{"formula": "F diffusion along the Σ = 5 symmetrical [001] tilt boundary on the (310) plane in body-centred cubic Mo", "xc": "r²SCAN", "remark": "this method missed its lab check", "energy of the substitutional F above the most stable state of F there [eV]": 0.85, "energy of the interstitial F above the most stable state of F there [eV]": 0.00}